First-principles data

At the r²SCAN+rVV10 level, a zero-bias MIM junction of FE ZrO2(001) (Pca2_1) with Mo(110) on both sides (8 cation planes thick, bcc Mo strained to fit the film, abrupt single-domain model, polarization counted from cubic fluorite, with 1/2 N added for each outermost cation at its top interface, polarized away from the top interface, at the interface that the polarization points away from) (remark: not checked against measurements) shows a greatest height of the film's O beyond its outermost cations of 1.69 Å.
At the r²SCAN+rVV10 level, a shorted capacitor of polar (Pca21) HfO2 (001) between Ti-ended TiN(111) electrodes (8 cation planes thick, rock-salt TiN strained to fit the film, abrupt single-domain model, polarization counted from cubic fluorite, with 1/2 O removed and 1/2 F added for each outermost cation at its top interface, polarized toward the top interface, at the interface that the polarization points toward) (remark: not checked against measurements) shows a greatest height of the film's O beyond its outermost cations of 1.37 Å.
At the r²SCAN+rVV10 level, a shorted capacitor of polar (Pca21) Hf0.5Zr0.5O2 (111) between Ir(111) electrodes (6 cation planes thick, ordered alloy, fcc Ir strained to fit the film, abrupt single-domain model, polarization counted from cubic fluorite, with 1/2 H added for each outermost cation at its top interface, polarized away from the top interface, at the interface that the polarization points away from) (remark: not checked against measurements) shows a greatest height of the film's O beyond its outermost cations of 1.12 Å.